First-principles data

Crystal	Symmetry	Method	Remark	ΔH_mix relative to Sn2GeSe3 (P3m1) and Sn2GeS3 (P3m1) [meV atom⁻¹]
monoclinic Sn2GeSeS2	Cm, no. 8	DFT-HSE06	doubtful: it includes the strain energy of another functional's geometry	0.627